Computed values

When a C atom occupying an Al lattice site adjacent to a vacant Al site (CAl–VAl) in α-Al$_2$O$_3$ (No. 167) (charge +2, spin 2, about C1 symmetry, nucleus: C with 3 O at 1.28 to 1.29 Å, part of the defect, 6.49 Å from the atom with the most spin) is calculated with HSE06 hybrid DFT (remark: the ground state is unsure), the principal ¹³C hyperfine coupling constant of smallest magnitude is -0.10 MHz, the A(¹³C) principal value (second largest in magnitude) is -0.34 MHz, the largest-magnitude principal value of the ¹³C hyperfine tensor is 0.47 MHz and the core spin-polarisation contribution to the ¹³C Fermi contact term is 0.00 MHz.
When near-interface Si_Ga in an a-HfO$_2$/a-InGa$_3$Zn$_2$O$_8$ stack (3.0 angstroms inside the InGa$_3$Zn$_2$O$_8$ (amorphous) from interface 1) is calculated with r2SCAN meta-GGA (remark: one site in one model; shallow levels aren't counted), the stable charge state across the a-InGa$_3$Zn$_2$O$_8$ band gap is 1 e.
We ran PBEsol ΔSCF on r2SCAN+rVV10 geometries on a C atom (bonded to 3 H and Al; one of 3 alike) of intact adsorbed AlMe3 on SiO$_2$(0001) (α-quartz, 9.7 geminal silanols/nm²) (surface concentration Γ = 0.70 nm⁻²) (remark: its lab check passed, but had no case like this) and found that its carbon 1s ionisation energy referred to the adsorbate-free surface's vacuum level after calibration against a single measured line is 288.35 eV.
When the gas-phase reaction MoI4 + NH3 → MoI3(NH2) + HI is calculated with transition-state theory on CCSD(T)//PBE0-D3(BJ) (remark: not checked against measurements; the barrier from the reactants' complex may be much higher), the log10 of the pseudo-first-order rate constant in s⁻¹ at 100 Pa of co-reactant and 200 °C is -5.2, the log10 of the pseudo-first-order rate constant in s⁻¹ at 100 Pa of co-reactant and 300 °C is -3.7 and the log10 of the pseudo-first-order rate constant in s⁻¹ at 100 Pa of co-reactant and 400 °C is -2.6.